vdW-DF3-opt1 run on (110)-oriented tetragonal VW₂Si₆ surface (space group #139), 4.5 Å slab (remark: doubtful: it includes the strain energy of another functional's geometry) finished: surface energy = 2.42 J/m^2
HSE12s run on (110)-oriented cubic RuCoGa₂ surface (space group #225), 4.1 Å slab (remark: doubtful: it includes the strain energy of another functional's geometry) finished: surface energy = 0.71 J/m^2
r²SCAN run on (110)-oriented tetragonal AgCu₂Al surface (space group #99), 10.9 Å slab finished: surface energy = 1.22 J/m^2
mBEEF run on CsPdBr3 (space group C2/m), (010) surface, 10.7 Å film (remark: doubtful: it includes the strain energy of another functional's geometry) finished: surface energy = 0.08 J/m^2